Calculated properties

Q: What does MACE-MPA-0 (machine-learned potential) give for AgAlC₂O₆ (space group R3̄)?
A: The elastic modulus C44 is 17.66 GPa, the Poisson's ratio (Voigt–Reuss–Hill average) is 0.315, the polycrystalline longitudinal sound velocity is 5.815 km/s, the aggregate shear-wave velocity VS is 3.020 km/s and the Debye temperature derived from elastic moduli is 455.6 K.

Task: estimate the SevenNet-0 (machine-learned potential) result for AgHSSr (space group P4/nmm) (remark: doubtful: it relaxed to a cell whose proportions differ from the given one's by over 8%).
Answer: elastic modulus C44 22.91 GPa, Poisson's ratio (Voigt–Reuss–Hill average) 0.328, polycrystalline longitudinal sound velocity 3.888 km/s, aggregate shear-wave velocity VS 1.967 km/s and Debye temperature derived from elastic moduli 248.5 K

Q: What does PET-OMat-S (machine-learned potential) give for CdFeO₂ (space group P4/mmm)?
A: The elastic modulus C44 is 47.42 GPa, the Poisson's ratio (Voigt–Reuss–Hill average) is 0.383, the polycrystalline longitudinal sound velocity is 5.151 km/s, the aggregate shear-wave velocity VS is 2.244 km/s and the Debye temperature derived from elastic moduli is 326.5 K.

Q: What does PET-OMat-S (machine-learned potential) give for Cd₃SSeTe (space group P3m1)?
A: The elastic modulus C44 is 12.01 GPa, the Poisson's ratio (Voigt–Reuss–Hill average) is 0.346, the polycrystalline longitudinal sound velocity is 3.446 km/s, the aggregate shear-wave velocity VS is 1.671 km/s and the Debye temperature derived from elastic moduli is 178.6 K.

Task: estimate the Stillinger-Weber (force field) result for Zn5S2Se2Te (space group I-4m2).
Answer: elastic modulus C44 31.34 GPa, Poisson's ratio (Voigt–Reuss–Hill average) 0.339, polycrystalline longitudinal sound velocity 5.046 km/s, aggregate shear-wave velocity VS 2.492 km/s and Debye temperature derived from elastic moduli 293.4 K

Task: estimate the PET-OMat-S+D3(BJ) (machine-learned potential) result for ordered AlTe₀.₅Se₀.₅ (space group R3m).
Answer: elastic modulus C44 5.72 GPa and Poisson's ratio (Voigt–Reuss–Hill average) 0.290

Q: What does optB88-vdW give for Ag (silver)?
A: The elastic modulus C44 is 49.64 GPa, the Poisson's ratio (Voigt–Reuss–Hill average) is 0.368, the polycrystalline longitudinal sound velocity is 3.761 km/s, the aggregate shear-wave velocity VS is 1.717 km/s and the Debye temperature derived from elastic moduli is 220.7 K.
Experimentally, Ag (Fm-3m) has a C44 of 46 GPa (fcc, single crystal), a Poisson's ratio of 0.38 (bulk), a longitudinal speed of sound of 3704 m/s (293 K), a transverse speed of sound of 1610 m/s (298 K) and a Debye temperature of 212 K (fcc, at T near the Debye temperature, x-ray diffraction).

Q: What does SevenNet-l3i5 (machine-learned potential) give for CdCu₂O₄Si (space group P3̄m1)?
A: The elastic modulus C44 is 5.90 GPa.